DFT results

MgO2Sn in Aem2, No. 39, isolated sheet, 2 layers; rev-vdW-DF2; electron affinity: 3.8 eV